{"compound": "ZrMo3S8", "space_group": "No. 44", "system": "+1% biaxial strain in the (010) plane", "method": "rev-vdW-DF2", "strain energy per atom [meV atom⁻¹]": 2.549, "average in-plane normal stress (+ tensile, − compressive) [GPa]": 2.280}
{"compound": "ordered W0.75Mo0.25O3", "space_group": "No. 25", "system": "+1% biaxial strain in the (010) plane", "method": "SevenNet-l3i5 (machine-learned potential)", "strain energy per atom [meV atom⁻¹]": 1.951, "average in-plane normal stress (+ tensile, − compressive) [GPa]": 2.110}
{"compound": "Ta2V3W", "space_group": "No. 166", "system": "-2% biaxial strain in the (11-20) plane", "method": "PET-OMAD-S (machine-learned potential)", "strain energy per atom [meV atom⁻¹]": 10.15, "average in-plane normal stress (+ tensile, − compressive) [GPa]": -5.607}
{"compound": "chalcopyrite copper aluminum disulfide", "system": "-1% biaxial strain in the (001) plane", "method": "PET-MAD-S 1.6 (machine-learned potential)", "strain energy per atom [meV atom⁻¹]": 1.029, "average in-plane normal stress (+ tensile, − compressive) [GPa]": -0.901}
{"compound": "ZrPt4S7Se3", "space_group": "No. 156", "system": "+0.8% biaxial strain in the (0001) plane", "method": "r2SCAN+rVV10", "strain energy per atom [meV atom⁻¹]": 1.598, "average in-plane normal stress (+ tensile, − compressive) [GPa]": 1.589}
{"compound": "B3 magnesium selenide", "system": "+2.25% shear strain between [001] and [110]", "method": "PET-MAD-S 1.6 (machine-learned potential)", "strain energy per atom [meV atom⁻¹]": 1.168, "shear stress σs [GPa]": 0.602}
{"compound": "zeta′-Au5Sn", "system": "-3% biaxial strain in the (11-20) plane", "method": "PET-MAD-S 1.6 (machine-learned potential)", "strain energy per atom [meV atom⁻¹]": 8.385, "average in-plane normal stress (+ tensile, − compressive) [GPa]": -2.255}
{"compound": "indium antimonide", "space_group": "No. 53", "system": "-3% uniaxial strain along [001]", "method": "r2SCAN", "remark": "doubtful", "strain energy per atom [meV atom⁻¹]": 6.101}
{"compound": "In4GaSb2As3", "space_group": "No. 8", "system": "+1% biaxial strain in the (100) plane", "method": "PBEsol", "strain energy per atom [meV atom⁻¹]": 1.529, "average in-plane normal stress (+ tensile, − compressive) [GPa]": 1.013}
{"compound": "Ba4SnGeBi4", "space_group": "Cm", "system": "+1.2% biaxial strain in the (010) plane", "method": "PET-OMat-S (machine-learned potential)", "strain energy per atom [meV atom⁻¹]": 1.565, "average in-plane normal stress (+ tensile, − compressive) [GPa]": 0.518}
{"compound": "Cu2In2Te3S", "space_group": "No. 5", "system": "+0.8% uniaxial strain along [001]", "method": "PBEsol", "strain energy per atom [meV atom⁻¹]": 0.189, "uniaxial stress (+ tensile, − compressive) [GPa]": 0.306}
{"compound": "BaSrNH", "space_group": "Cm", "system": "+1% biaxial strain in the (010) plane", "method": "PBEsol", "strain energy per atom [meV atom⁻¹]": 0.811, "average in-plane normal stress (+ tensile, − compressive) [GPa]": 0.734}
{"compound": "KNbO3", "space_group": "P4mm", "system": "-2% biaxial strain in the (110) plane", "method": "PBEsol", "strain energy per atom [meV atom⁻¹]": 9.211, "average in-plane normal stress (+ tensile, − compressive) [GPa]": -5.736}
{"compound": "beta1-Cu3Al", "space_group": "No. 225", "system": "+1% uniaxial strain along [111], other dimensions held", "method": "CHGNet 0.3.0 (machine-learned potential)", "strain energy per atom [meV atom⁻¹]": 0.782, "uniaxial stress (+ tensile, − compressive) [GPa]": 1.994}
{"compound": "D022 vanadium trialuminide", "system": "-1% biaxial strain in the (110) plane", "method": "MACE-MPA-0 (machine-learned potential)", "strain energy per atom [meV atom⁻¹]": 2.954, "average in-plane normal stress (+ tensile, − compressive) [GPa]": -3.385}
{"compound": "Ba2Au3In4Ga", "space_group": "No. 115", "system": "-1.5% biaxial strain in the (100) plane, other dimensions held", "method": "r2SCAN", "remark": "doubtful", "strain energy per atom [meV atom⁻¹]": 5.690}
{"compound": "HfZr4Zn", "space_group": "No. 123", "system": "-1.5% biaxial strain in the (100) plane", "method": "PET-OMat-S (machine-learned potential)", "strain energy per atom [meV atom⁻¹]": 4.558, "average in-plane normal stress (+ tensile, − compressive) [GPa]": -2.232}
{"compound": "Sb2S3", "system": "sheet, +0.8% uniaxial strain along a shortest lattice vector", "method": "PBEsol", "strain energy per atom [meV atom⁻¹]": 0.367, "σ2D (uniaxial, tensile positive) [N/m]": 0.349}
{"compound": "Co3Ni4", "space_group": "No. 139", "system": "+1.6% uniaxial strain along [001]", "method": "MEAM (force field)", "strain energy per atom [meV atom⁻¹]": 1.475, "uniaxial stress (+ tensile, − compressive) [GPa]": 2.700}
{"compound": "tetragonal dimolybdenum boride", "system": "+1.5% biaxial strain in the (100) plane", "method": "MACE-MPA-0 (machine-learned potential)", "strain energy per atom [meV atom⁻¹]": 7.981, "average in-plane normal stress (+ tensile, − compressive) [GPa]": 6.908}
{"compound": "Au2Co2TeO6", "space_group": "No. 12", "system": "+4.5% biaxial strain in the (010) plane", "method": "CHGNet 0.3.0 (machine-learned potential)", "strain energy per atom [meV atom⁻¹]": 20.61, "average in-plane normal stress (+ tensile, − compressive) [GPa]": 4.847}
{"compound": "AgCdAlTe3", "space_group": "No. 8", "system": "-0.8% biaxial strain in the (001) plane", "method": "PET-MAD-S 1.6 (machine-learned potential)", "strain energy per atom [meV atom⁻¹]": 0.652, "average in-plane normal stress (+ tensile, − compressive) [GPa]": -0.415}
{"compound": "T′-lanthanum cuprate", "space_group": "No. 139", "system": "+2.4% shear strain between [100] and [001]", "method": "PET-MAD-S 1.6 (machine-learned potential)", "strain energy per atom [meV atom⁻¹]": 1.202, "shear stress σs [GPa]": 1.097}
{"compound": "Cu2GaAlSe4", "space_group": "No. 39", "system": "+1.2% biaxial strain in the (001) plane", "method": "PET-OMat-S (machine-learned potential)", "strain energy per atom [meV atom⁻¹]": 1.264, "average in-plane normal stress (+ tensile, − compressive) [GPa]": 0.761}